DFT results

* OH-terminated α-cristobalite SiO2(101) with 4.9 OH nm⁻² as single silanols, reaction O-Si(SiCl3)Cl(OH)* + H2O → O-Si(SiCl3)(OH)2* + HCl (co-reactant's ligand exchange; following O-H* + Si2Cl6 → O-Si(SiCl3)Cl2* + HCl and then O-Si(SiCl3)Cl2* + H2O → O-Si(SiCl3)Cl(OH)* + HCl; the grafted Si is bonded to one O of the surface; SiCl3 = trichlorosilyl), 1.63 nm² cell: transition-state theory on rev-vdW-DF2//r²SCAN+rVV10 (remark: r2SCAN+rVV10 missed its lab check on barriers; a higher saddle may lie on the way; a lower path may exist) log10 of the gas-surface reaction rate per available site (s⁻¹) at a reactant partial pressure of 1 Torr and 100 °C -4.7, log10 of the gas-surface reaction rate per available site (s⁻¹) at a reactant partial pressure of 1 Torr and 200 °C -3.6, log10 of the gas-surface reaction rate per available site (s⁻¹) at a reactant partial pressure of 1 Torr and 300 °C -2.8, log10 of the gas-surface reaction rate per available site (s⁻¹) at a reactant partial pressure of 1 Torr and 400 °C -2.3, log10 surface reaction rate constant (s⁻¹, from the adsorbed state, 100 °C) -2.9, log10 surface reaction rate constant (s⁻¹, from the adsorbed state, 200 °C) 0.1